DFT results

| Formula | Symmetry | Case | Theory | Remark | Result |
|---|---|---|---|---|---|
| orthorhombic Ge₈SiC | Imm2 | -3.6% biaxial strain parallel to (001) | GGA-PBEsol | - | DOS near E_F (about ±0.2 eV) 0.136 states/eV per atom; strain energy 26.08 meV/atom; ⟨σ_∥⟩ (tension positive) -6.017 GPa |
| tetragonal Zr₂PtSi₂ | P4/mbm | - | mBEEF | - | V/N 16.5 Å³ per atom |
| KIrTe2 | P-3m1 | - | r²SCAN+D3(BJ)-ATM | - | V/N 27.8 Å³ per atom |
| monoclinic HgZn₄SeTe₄ | Cm | +1.5% biaxial strain parallel to (001) | HSE | - | distance from tellurium to the furthest atom in its first coordination sphere 2.836 Å; relative change in the (001) interplanar spacing -1.593 % |
| cubic IrCd₂ | Fm3̄m | - | PET-OMAD-S (machine-learned potential) | without LO-TO splitting | highest Γ-point phonon frequency 146 cm⁻¹ |
| Pt2In2Sn | P-3m1 | - | PET-MAD-S 1.6 (machine-learned potential) | - | arithmetic mean of the Voigt and Reuss shear moduli 26.65 GPa; Young's modulus (Voigt–Reuss–Hill average) 73.47 GPa; elastic constant C11 142.1 GPa; elastic constant C12 88.30 GPa; elastic constant C13 83.21 GPa; elastic constant C33 117.2 GPa |
| tetragonal InAl₂BN₄ | P4̄2m | - | PBEsol+D3 | - | theoretical E_gap 2.11 eV |
| rhombohedral Al₅N₂P₂Sb | R3m | - | AM05 | doubtful | DOS near E_F (about ±0.2 eV) 0.209 states/eV per atom |